{"compound": "HfIr3CoRh2As4", "space_group": "Pm", "method": "GGA-PBE", "Rh–neighbour distance averaged over the 2 closest atoms [Å]": 2.445, "Co–neighbour distance averaged over the 2 closest atoms [Å]": 2.440}